MoTaS3Te (space group P2/m), freestanding sheet, 1L nanosheet by r2SCAN+rVV10 (remark: doubtful) => E_vac − E_F 5.02 eV
WTaN (space group P4/nmm), (100) face, 7.7 Å thin film by r2SCAN+SOC => E_vac − E_F 3.97 eV
PdNi6 (space group R-3m), (11-20) surface, 3.8 Å film by DFT (LDA) => E_vac − E_F 4.68 eV
BiAlNi2Ti2 (space group I-42d), (110) face, 4.1 Å thin film by SOGGA => E_vac − E_F 4.00 eV